With r²SCAN+rVV10, we obtain for the reaction HfCl4 → HfCl3* + Cl* at a full inhibitor layer of butyltrihydroxysilane (bound by Si(nBu)(OH)3 → SiC4H11O3* + ½ H2; 5.4 per nm²), less one molecule per cell, on clean (110) surface of tungsten (1.48 nm² cell) (remark: not checked against measurements; the inhibitors move aside, over an unknown barrier; the reference layer relaxed to a lower form; the top may be a constrained point on the way into the layer) an E_TS relative to the separated reactants of 1.64 eV and a change in transition-state energy due to the inhibitor (inhibited − uninhibited, most favorable site on each) of 4.66 eV.
With r²SCAN-D4/SMD//B3LYP-D4, we obtain for the aqueous cleavage of the Si-O bond of Si(CH3)3-OSi(OH)3 (a cluster model of a silylated oxide or low-k film) by NH3 (3 further explicit waters, etchant at 1 mol/L, direct path with no adduct) (remark: this method missed its lab check; the change with temperature is unreliable) a per-bond log10 TST rate (rate in s⁻¹) for 1 M etchant at T = 80 °C of -4.3.
With scalar-relativistic Hartree-Fock, we obtain for the In–Bi pair (neutral atoms, isolated) (lowest electronic state found, relative to the separate atoms) (remark: not checked against measurements) a pair potential V(r) at r = 0.4 Å of 8859.2 eV, a pair potential V(r) at r = 0.45 Å of 6224.1 eV, a pair potential V(r) at r = 0.5 Å of 4530.4 eV, a pair potential V(r) at r = 0.6 Å of 2568.8 eV, a pair potential V(r) at r = 0.7 Å of 1501.1 eV and a pair potential V(r) at r = 0.8 Å of 906.5 eV.
Calculations on atomic H adsorbed on α-cristobalite SiO2(101) with 4.9 F per nm² (coverage 0.61 per nm²) with RPBE-D3//r²SCAN+rVV10 (remark: not checked against measurements) yield an adsorbate binding energy E_b (more negative = stronger binding) of -0.05 eV and an adsorption energy relative to ½ H2 of 2.24 eV.
Calculations on the gas-phase dissociative electron attachment e⁻ + tBuNH2 → CH3C(CH2)(CH3)NH2 + H⁻ (parent molecule: tert-butylamine) with CCSD(T)//ωB97X-D3(BJ) (remark: not checked against measurements) yield a thermochemical threshold at 0 K of 3.60 eV.
With optB88-vdW//r²SCAN+rVV10, we obtain for the reaction MoO2Cl2 → MoO2Cl* + Cl* at a full inhibitor layer of HCOOH (bound by HCOOH → CHO2* + ½ H2; 5.6 per nm²) on clean TiN(100) (1.78 nm² cell) (remark: not checked against measurements; from a constrained structure, not a true saddle; the inhibitors move aside, over an unknown barrier) an E_TS relative to the separated reactants of 1.21 eV, a reaction barrier from the adsorbed state of 1.84 eV and a change in transition-state energy due to the inhibitor (inhibited − uninhibited, most favorable site on each) of 4.70 eV.
Calculations on randomly distributed H interstitials in cobalt disilicide (space group Fm-3m) (12.1 per 100 lattice sites) with r²SCAN on PBEsol geometries (remark: not fully relaxed) yield an approx. Co share of PDOS(E_F) of 77 %, an approx. Si share of PDOS(E_F) of 23 % and an approx. H share of PDOS(E_F) of 0.0 %.
With RPBE, we obtain for a single molybdenum adatom on Co(0001) whose surface layer is a quarter Pd (remark: functionals disagree on its spin; the added element's arrangement is assumed) an energy change upon incorporation by exchange with a surface atom of -0.197 eV.
With r²SCAN+rVV10, we obtain for wurtzite GaN with Li on 2.08% of the cation sites and Hf on 4.17% of the cation sites (stress-free, one quasi-random Ga45Hf2LiN48 cell) a CN_eff(N) of 4.0 and an average length of bonds to N of 1.951 Å.
With LAK on r²SCAN geometries, we obtain for an O atom (bonded to 2 Ga and 1 Zn at 1.81 to 1.95 Å) in amorphous In-Ga-Zn oxide (In:Ga:Zn = 4:1:1) (defect-free, quenched sample 2) (remark: such values missed their lab check; a learned potential made the glass) a ¹⁷O QCC (C_Q) of 4.96 MHz.
Calculations on the electron-induced loss of a singly charged chlorine cation from gas-phase MoF5Cl leaving neutral MoF5 and 2 free electrons with r²SCAN-D4//ωB97X-D3(BJ) (remark: not checked against measurements) yield a thermochemical threshold at 0 K of 15.55 eV.
Calculations on HF-exposed hydroxylated m-ZrO2(-111) (starting surface 4.5 bridging OH/nm², HF uptake 0.8 per nm²) (1.33 nm² cell) with r²SCAN+rVV10 (remark: a rebuilt layer, which a real surface needn't reach; from a provisional projection) yield a mean ICOHP for F-Zr pairs where the added F binds to 1 Zr of -4.97 eV and a mean F-Zr bond order (ICOBI) for added F bonded to 1 Zr of 0.58.